amorphous SiO2 containing 1.4 free OH per nm², ligand transfer O* + GeF4 → O-GeF3* + F*, which hands F to a top Si atom (originally bonded to 4 O), 1.45 nm² cell by rev-vdW-DF2//r2SCAN+rVV10 (remark: not checked against measurements; one patch of a glass that a learned potential made; the site is in a strained three-membered ring; the surface is metastable, as it has a lower form) → initial-state adsorption energy E_ads (negative values indicate binding) -0.40 eV, reaction energy ΔEr from the isolated reactants to the product -1.73 eV
monoclinic ZrO2, Sn_Zr, net spin 1 μB at charge -1 and 0 μB at charge -2 by DD-r2SCAN (remark: one charge is never the lowest (negative U); such barriers missed their lab check, and real ones can be far lower) → Marcus electron-capture barrier, q = -1 0.02 eV